Computed values

## YScN$_{2}$ [#156], +1% biaxial strain in the (0001) plane
PET-MAD-S 1.6 (machine-learned potential) results
mean atomic volume: 13.2 Å³ per atom

## Pt2Ni3Cu5 [C2/m], +3% uniaxial strain along [100], other dimensions held
DFT-PBE results
remark: doubtful
electronic DOS in a window of about ±0.2 eV centered on the Fermi energy: 0.693 states/eV per atom

## Fe6PtAg [P4/mmm]
EAM (force field) results
C44: 75.76 GPa
isotropic Poisson ratio (VRH): 0.393
isotropic aggregate V$_{P}$: 3.973 km s⁻¹
speed of sound (shear waves, polycrystal): 1.666 km s⁻¹
Debye temperature from elastic constants: 240.0 K

## hexagonal lanthanum(III) oxide, at 3 GPa
PBE+D3(BJ) results
calculated band gap E$_{g}$: 3.90 eV
experimental value: La2O3 (P-3m1) at ambient pressure: band gap = 6.0 eV (indirect, approximate)

## ZrReSe4 [P-6m2], +1.6% uniaxial strain along [11-20]
PBE+D3(BJ) results
electronic DOS in a window of about ±0.2 eV centered on the Fermi energy: 0.590 states/eV per atom
energy difference ΔE with respect to the unstrained lattice: 0.224 meV per atom
uniaxial stress (tension positive): 0.680 GPa

## ZnCuO$_{2}$ [#99], on the lattice of ZnSnO2
DFT-PBEsol results
remark: doubtful
electronic DOS in a window of about ±0.2 eV centered on the Fermi energy: 0.266 states/eV per atom

## PdPt$_{3}$ [#47]
PET-OMat-S (machine-learned potential) results
mean atomic volume: 15.5 Å³ per atom

## MgZnO2 [P3m1], P3m1 order with 33% unlike pairs
DFT (r2SCAN) results
remark: doubtful: it includes the strain energy of another functional's geometry
total energy with respect to the P3m1 configuration with 17% unlike-atom pairs: -3.377 meV per atom